Formula & Space group & System & Theory & Result \\
\hline
Ti2Nb2C3 & R-3m & (10-17) surface & the study of adsorption in HSE06+D4 (starting from r2SCAN's structures) & HSE06+D4 adsorption energy of chlorine -3.14 eV \\
Lu₂AgAl₃ & No. 166 & (022̄1) surface, slab: large & the study of adsorption in HSE06+D4 (starting from r2SCAN's structures) & HSE06+D4 adsorption energy of chlorine -2.69 eV; OH adsorption energy (HSE06+D4) -2.24 eV; difference in adsorption energies (Cl minus OH) at the HSE06-D4 level -0.448 eV \\